DFT results

Q: What does r²SCAN give for GeSi3 (R-3)?
A: The cell length a is 9.506 Å, the lattice constant c is 5.803 Å, the mass density is 3.442 g/cm3, the avg. NN distance rNN is 2.345 Å, the shortest Ge nearest-neighbour distance is 2.431 Å and the distance from Ge to its farthest first-shell neighbor is 2.446 Å.

Task: estimate the r²SCAN result for Hf3ZrGe4Sb4 (I4mm).
Answer: cell length a 5.384 Å, lattice constant c 17.25 Å, mass density 9.328 g/cm3, avg. NN distance rNN 2.832 Å, shortest Hf nearest-neighbour distance 2.865 Å and distance from Hf to its farthest first-shell neighbor 3.144 Å

Q: What does r²SCAN give for rhombohedral KNbO3 (R3m)?
A: The cell length a is 5.680 Å, the lattice constant c is 6.984 Å, the mass density is 4.596 g/cm3 and the avg. NN distance rNN is 2.065 Å.
When KNbO3 (orthorhombic, Amm2) is measured, the density is 4.617 g/cm³.

Q: What does r²SCAN give for LaYAg2 (P4/mmm)?
A: The cell length a is 3.698 Å, the lattice constant c is 7.521 Å, the mass density is 7.161 g/cm3 and the avg. NN distance rNN is 3.166 Å.